Calculated properties

With DD-PBE0 on HSE06 geometries, we obtain for a tungsten-on-hafnium substitution (W_Hf) in ferroelectric orthorhombic HfO2 (charge -3, spin 1/2, about C1 symmetry, nucleus: O with 1 W at 2.03 Å and 3 Hf at 2.04 to 2.86 Å, 2.03 Å from the atom with the most spin) (remark: the electron may be partly the host's own; the sign means little, as η is near 1) a nuclear quadrupole coupling constant of ¹⁷O of -2.76 MHz.